First-principles data

Ca5Au5Zn2 (C2/m) by r2SCAN => average partial charge on calcium by Bader partitioning 1.41 e, average partial charge on gold by Bader partitioning -1.36 e, average partial charge on zinc by Bader partitioning -0.12 e
RbTlHg2F8 (P2/m) by HSE06 => computed band gap 3.56 eV
Fr4IBr3 (Cmmm) by r²SCAN+rVV10 => hole eff. mass (c direction) 2.4 m_0, a-axis hole mass mh,a 6.0 m_0, b-axis hole effective mass 7.1 m_0
ZnAu2SnTe4 (I-42m) by r²SCAN+rVV10 => cell volume per atom 31.0 Å³ per atom